Simulation summary

Within r2SCAN+rVV10, a freestanding (110)-oriented rutile TiO₂ (P42/mnm) film 8 cation layers thick (bare) (remark: not checked against measurements) is found to have a mean bond distance from surface O to its 2 nearest-neighbor cations of 1.82 angstrom, a mean Bader charge of 2-coordinate oxygen at the surface of -1.03 e, a mean bond distance from surface O to its 3 nearest-neighbor cations of 1.97 angstrom and a mean Bader charge of 3-coordinate oxygen at the surface of -1.20 e.
[MoO₂(C₂H₄NO₂)(OH)(H₂O)](aq) + C₂H₅NO₂(aq) = [MoO₂(C₂H₄NO₂)(C₂H₅NO₂)(OH)](aq) + H₂O (ligand, in any protonation state: glycinate) was studied in LC-ωPBE-D3(BJ)/SMD//B3LYP-D4 with no outer waters (remark: not checked against measurements, and ωB97M-V/SMD's mean absolute error on binding constants is 8.1 log units), where its log10 equilibrium constant (25 °C) equals 3.9.
wurtzite GaN alloyed with B at 4.17% of the cation sites ((0001) film at -3% biaxial strain, one quasi-random Ga46B2N48 cell) was studied in LDA (remark: not checked against measurements), where its c-axis longitudinal acoustic velocity with piezoelectric stiffening equals 8.66 km/s.
Within HSE06 on r2SCAN geometries, an In atom (bonded to 5 O; 3.66 Å from the defect) at interstitial H (charge -1; as H on metal; nearest metals Zn at 1.7 Å, In at 2.0 Å, Zn at 2.1 Å, Ga at 2.7 Å and Ga at 3.4 Å) in amorphous InGaZnO₄ generated with a cooling rate of 270 K/ps (remark: such values missed their lab check, which had only other elements; a learned potential made the glass; usually not the lowest form at this charge) is found to have a nuclear quadrupole interaction constant C_Q(¹¹⁵In) of -263 MHz.
Within harmonic transition-state theory on rev-vdW-DF2, the decomposition of surface-bound Ta(CO)₂ to surface-bound Ta(CO) and CO on silicon-terminated TaSi₂(101̄2) (remark: this method missed its lab check on barriers; the barrier may be too low, as DFT didn't follow the whole path) is found to have a 200 °C forward rate constant, log10(k/s⁻¹) of 6.9, a 300 °C forward rate constant, log10(k/s⁻¹) of 7.8 and a 400 °C forward rate constant, log10(k/s⁻¹) of 8.5.
solid Ru(C9H12)(C6H10)(CO) (C9H12 has SMILES C1=CC2CC=CC(C1)C2, C6H10 has SMILES C=C(C)C(=C)C) (molecular crystal, space group P-1, 2 formula units per primitive cell) was studied in PBE0-D4//rev-vdW-DF2 (remark: the same calculation in rev-vdW-DF2 missed its lab check on differences between like compounds), where its E_sub (no ZPE or thermal corrections) equals 93.4 kJ/mol, its enthalpy of sublimation at 298 K, estimated as the static sublimation energy minus 2RT equals 88.5 kJ/mol and its D4 contribution to ΔE_sub (static) equals 109.0 kJ/mol.
Within HSE06, Nb replacing Si (NbSi) in zincblende Si₀.₅Ge₀.₅ (an ordered alloy, net spin 0 μB at charge +1 and 1 μB at charge 0) (remark: one vibration describes it poorly; such barriers missed their lab check, and real ones can be far lower) is found to have a classical hole trapping barrier from configuration-coordinate potential energy curves, defect charge 0 before capture of 0.24 eV and an E_b (Marcus), hole capture, q = 0 of 0.03 eV.
the gas-phase reaction SiMe3(NHSiMe3) + NH3 → SiMe3(NH2) + SiMe3(NH2) was studied in transition-state theory on PBE0-D3(BJ) (remark: not checked against measurements; the barrier from the reactants' complex may be much higher), where its log10 of the reaction frequency per molecule (s⁻¹) in 100 Pa of co-reactant at 200 °C equals -15.5, its log10 of the reaction frequency per molecule (s⁻¹) in 100 Pa of co-reactant at 300 °C equals -12.5 and its log10 of the reaction frequency per molecule (s⁻¹) in 100 Pa of co-reactant at 400 °C equals -10.3.